First-principles data

* TiNb2AlC2 (space group No. 194), keeping the TiMo2AlC2 lattice: LDA density of states within about 0.4 eV of the Fermi level 0.257 states/eV per atom
* Hf3Pd5 (space group No. 123): PET-OMAD-S (machine-learned potential) (remark: without LO-TO splitting) highest zone-center phonon 184 cm⁻¹
* C6H18Cr2N12 (space group No. 148), uniaxial strain ∥ [1-100]: +1.6%: PBEsol+DMFT largest lasting moment of a d shell in the paramagnet 3.100 μB, largest instantaneous moment of a d shell 3.255 μB
* FeCo2PtN (space group No. 123), +2% (001) biaxial strain, out-of-plane dimension fixed: LDA computed band gap 0.0 eV
* I2Br (space group C2): GW (G0W0@HSE06) (remark: doubtful: the step to a band edge, which was taken from another method's bands, may not hold here) computed smallest direct gap 3.200 eV
* Pb3ZrTiRuO9 (space group No. 38), +1.2% biaxial strain parallel to (100): MACE-MPA-0 (machine-learned potential) volume 14 Å³ per atom
* Hf4AlC3 (space group No. 194): MACE-MPA-0 (machine-learned potential) volume 15 Å³ per atom
* V2Au3Zn (space group No. 123): PET-OMat-S (machine-learned potential) (remark: not the ground state) shear modulus (Hill average) 43.46 GPa, Young's modulus (Hill average) 116.9 GPa, elastic constant C11 150.7 GPa, elastic constant C12 105.4 GPa, elastic constant C13 110.9 GPa, elastic constant C33 179.4 GPa
* Cd3Se2Te (space group P2/m): BEEF-vdW density of states within about 0.4 eV of the Fermi level 0.313 states/eV per atom
* Bi4Te2S (space group No. 166): rVV10 lowest optical phonon at the zone centre (negative if imaginary) 24.46 cm⁻¹
* VAu2 (space group Cmcm): BEEF-vdW magnetic moment 0.0 μB per atom
* Ga3Cd2 (space group No. 166): PBEsol elastic constant C11 63.66 GPa, elastic constant C12 62.19 GPa, elastic constant C13 48.11 GPa, elastic constant C33 51.04 GPa, elastic constant C44 5.87 GPa
* Ru3Te2 (space group No. 155): PET-OMat-S (machine-learned potential) volume 20 Å³ per atom
* Ba2UCuS6 (space group Fm-3m): PBEsol formation energy -1.4 eV per atom
* ScNi4Zn (space group F-43m), +0.75% biaxial strain in the (001) plane: HSE06 density of states within about 0.2 eV of the Fermi level 0.396 states/eV per atom, energy relative to the unstrained cell 0.929 meV/atom, mean in-plane stress, positive in tension 1.578 GPa
* CuZrF6 (space group P-1): PBE0-1/3 computed band gap 7.0 eV